First-principles data

Within DFT-r2SCAN, MgZn4Se3Te2 (R3m) (+1% biaxial strain in the (0001) plane) is found to have a minimum optical phonon frequency ω_min at the Γ point (imaginary modes negative) of 29.19 cm⁻¹.
Within DFT-HSE06, YGaO3 (R-3c) (on the lattice of LaGaO3) is found to have a calculated E_gap of 5.07 eV.